DFT results

tetragonal Y2Ru5SiB2 (P4/mbm, No. 127) by r²SCAN => mean imaginary part of the interband dielectric function from 800 to 2500 nm 32
monoclinic Cu3Au4 (C2/m, No. 12) by r²SCAN => mean imaginary part of the interband dielectric function from 800 to 2500 nm 13